DFT results

With DFT (r2SCAN), we obtain for an ordered alloy with O on 1 of 16 Si sites in Si (Fd-3m) (neutral Si15O cell of symmetry Imm2, in tension along [111], other stresses relaxed) (remark: the cell distorts with no load, and only one orientation of that was followed) a separation of the neighboring silicon atoms pulled apart most under tensile loading to 0% strain of 2.349 angstrom, a separation of the neighboring silicon atoms pulled apart most under tensile loading to 1% strain of 2.364 angstrom, a separation of the neighboring silicon atoms pulled apart most under tensile loading to 2.5% strain of 2.387 angstrom, a separation of the neighboring silicon atoms pulled apart most under tensile loading to 5% strain of 2.431 angstrom, a separation of the neighboring silicon atoms pulled apart most under tensile loading to 7.5% strain of 2.481 angstrom and a separation of the neighboring silicon atoms pulled apart most under tensile loading to 10% strain of 2.538 angstrom.

With DFT (r2SCAN), we obtain for CoSi2 (Fm-3m) (fluorite-type structure, in biaxial tension in (100), equal strains in the plane, free along its normal) (remark: past the first instability in r2SCAN) a Si–Si distance for the most elongated neighbor pair under 14% biaxial strain of 3.028 angstrom, a Si–Si distance for the most elongated neighbor pair under 16% biaxial strain of 3.081 angstrom, a Si–Si distance for the most elongated neighbor pair under 18% biaxial strain of 3.135 angstrom, a Si–Si distance for the most elongated neighbor pair under 20% biaxial strain of 3.188 angstrom, a Si–Si distance for the most elongated neighbor pair under 22% biaxial strain of 3.241 angstrom and a Si–Si distance for the most elongated neighbor pair under 24% biaxial strain of 3.294 angstrom.